First-principles data

GaN(11̄00) with an overlayer of SiO₂, O atom (bonded to 3 Si at 1.78 to 1.82 Å; 4.5 Å from the defect's centre; 5.6 Å into the amorphous SiO2 from the interface) at an O vacancy (charge +2; 4.3 Å into the amorphous SiO2 from the interface) in a stack
functional: PBEsol ΔSCF on HSE06 geometries
remark: atoms' shifts narrowly missed their lab check; one small model of the interface; not converged with the cell's size
core-level O 1s binding-energy shift (relative to the mean line inside the amorphous SiO2 without the defect): 2.75 eV
initial-state part of the O 1s shift (relative to the mean line inside the amorphous SiO2 without the defect): 3.35 eV